Calculated properties

According to B3LYP-D4/C-PCM with 12 explicit outer waters, the [Hf(C<sub>3</sub>H<sub>6</sub>NO<sub>2</sub>)(OH)<sub>3</sub>(H<sub>2</sub>O)] species in an aqueous medium (octahedral, singlet, ligand bound by 1 amine N and 1 carboxyl O; ligand, in any protonation state: L-alaninate) has a ⟨r(Hf–O_carboxyl)⟩ of 2.156 angstrom, an avg. d(Hf–N_amine) of 2.387 angstrom, a mean Hf–OH bond distance of 2.027 angstrom, a mean Hf–O(H2O) bond length of 2.249 angstrom, a number of H-bonds donated to outer-shell waters of 5 and a number of solute–outer water hydrogen bonds with the solute as acceptor of 5.